compound  symmetry  case  functional  remark  result
zinc-blende GaP  No. 216  interstitial Au (Au_i) diffusion, path: the lowest for long-range travel, charge -1  HSE06  a rival form or path lies close; not checked against measurements  activation volume for migration (positive when the barrier increases with pressure) -2.1 Å³; dE_m/dε for in-plane biaxial strain, (001) plane (ε > 0 in tension, min. over orientations) -16 meV/%; dE_m/dε for in-plane biaxial strain, (001) plane (ε > 0 in tension, max. over orientations) 65 meV/%; minimum strain derivative of the migration barrier over orientations, uniaxial stress along [110] (tensile strain positive) -43 meV/%; maximum strain derivative of the migration barrier over orientations, uniaxial stress along [110] (tensile strain positive) 79 meV/%
BN  No. 216  interstitial vanadium diffusion, path: the lowest for long-range travel, charge +2  HSE06  a change of spin could lower the barrier; a rival form or path lies close; not checked against measurements  activation volume for migration (positive when the barrier increases with pressure) -1.3 Å³; dE_m/dε for in-plane biaxial strain, (001) plane (ε > 0 in tension, min. over orientations) 47 meV/%; dE_m/dε for in-plane biaxial strain, (001) plane (ε > 0 in tension, max. over orientations) 56 meV/%; minimum strain derivative of the migration barrier over orientations, uniaxial stress along [110] (tensile strain positive) -59 meV/%; maximum strain derivative of the migration barrier over orientations, uniaxial stress along [110] (tensile strain positive) 106 meV/%
cubic BAs  No. 216  interstitial Si (Si_i) diffusion, path: the lowest for long-range travel, charge 0  r2SCAN  a rival form or path lies close; not checked against measurements  activation volume for migration (positive when the barrier increases with pressure) -2.3 Å³; dE_m/dε for in-plane biaxial strain, (001) plane (ε > 0 in tension, min. over orientations) -19 meV/%; dE_m/dε for in-plane biaxial strain, (001) plane (ε > 0 in tension, max. over orientations) 132 meV/%; minimum strain derivative of the migration barrier over orientations, uniaxial stress along [110] (tensile strain positive) -105 meV/%; maximum strain derivative of the migration barrier over orientations, uniaxial stress along [110] (tensile strain positive) 96 meV/%
rutile GeO2  No. 136  vacancy-mediated Cl diffusion on the O sublattice, path: the lowest for long-range travel, charge +3  HSE06  the pair may not be bound; a rival form or path lies close; not checked against measurements  activation volume for migration (positive when the barrier increases with pressure) 2.0 Å³; slope of migration energy vs. tensile biaxial strain in the (001) plane -27 meV/%; minimum strain derivative of the migration barrier over orientations, uniaxial stress along [100] (tensile strain positive) -43 meV/%; maximum strain derivative of the migration barrier over orientations, uniaxial stress along [100] (tensile strain positive) 28 meV/%
cubic InP  No. 216  interstitial Hf (Hf_i) diffusion, path: the lowest for long-range travel, charge +4  r2SCAN  this method missed its lab check  activation volume for migration (positive when the barrier increases with pressure) 2.2 Å³; slope of migration energy vs. tensile biaxial strain in the (001) plane -9 meV/%; minimum strain derivative of the migration barrier over orientations, uniaxial stress along [110] (tensile strain positive) -28 meV/%; maximum strain derivative of the migration barrier over orientations, uniaxial stress along [110] (tensile strain positive) 19 meV/%
bcc Ta  -  vacancy-mediated Ti diffusion on the Ta sublattice, path: the lowest for long-range travel  RPBE  a rival form or path lies close; the same calculation in PBEsol missed its lab check  activation volume for migration (positive when the barrier increases with pressure) -0.1 Å³; dE_m/dε for in-plane biaxial strain, (110) plane (ε > 0 in tension, min. over orientations) -35 meV/%; dE_m/dε for in-plane biaxial strain, (110) plane (ε > 0 in tension, max. over orientations) 39 meV/%; minimum strain derivative of the migration barrier over orientations, uniaxial stress along [100] (tensile strain positive) 0 meV/%; maximum strain derivative of the migration barrier over orientations, uniaxial stress along [100] (tensile strain positive) 1 meV/%
ZrSiO4  I41/amd  Pd migration by the interstitial mechanism, path: the lowest for long-range travel along one line, charge 0  PBEsol  a rival form or path lies close; not checked against measurements  activation volume for migration (positive when the barrier increases with pressure) -0.3 Å³; slope of migration energy vs. tensile biaxial strain in the (001) plane -3 meV/%; strain coefficient of the migration energy under uniaxial tension along [100] -1 meV/%
alpha-CaF2  -  interstitial N (N_i) diffusion, path: the lowest for long-range travel, charge -1  PBEsol  a rival form or path lies close; not checked against measurements  activation volume for migration (positive when the barrier increases with pressure) 5.7 Å³
HfSiO4  No. 141  vacancy-mediated C diffusion on the O sublattice, path: the lowest for long-range travel along one line, charge -2  r2SCAN  a rival form or path lies close; not checked against measurements  activation volume for migration (positive when the barrier increases with pressure) 7.2 Å³; slope of migration energy vs. tensile biaxial strain in the (001) plane -49 meV/%; minimum strain derivative of the migration barrier over orientations, uniaxial stress along [100] (tensile strain positive) -45 meV/%; maximum strain derivative of the migration barrier over orientations, uniaxial stress along [100] (tensile strain positive) -2 meV/%